r2SCAN+rVV10 predicts that diamond(111), with one H on each top C atom, after adsorbing 6.8 HF per nm² (0.88 nm² cell) (remark: a rebuilt layer, which a real surface needn't reach) has a number of broken back bonds per cell of 1.
r2SCAN+rVV10 gives a rearranged form of fluorinated wurtzite ZnO(10-10), with F, after replacing 1.5 O per nm² by 2 F each (1.34 nm² cell) (remark: a rebuilt layer, which a real surface needn't reach) a number of broken back bonds per cell of 15.